compound; symmetry; case; method; remark; lowest eigenvalue of the saddle-point elastic dipole tensor relative to the orientation-averaged ground state (positive for lattice expansion) [eV]; intermediate principal value of the saddle-point elastic dipole tensor relative to the orientation-averaged ground state (positive = expansive) [eV]; largest eigenvalue of ΔP_ij = P_ij(saddle) − ⟨P_ij(ground state)⟩ averaged over orientations (positive for lattice expansion) [eV]
zinc-blende AlAs; F-43m; Hf migration by the vacancy mechanism, path: the lowest for long-range travel, on Al's site, paired with a vacancy of Al, charge -2; PBEsol; not checked against measurements; -3.8; 2.4; 5.3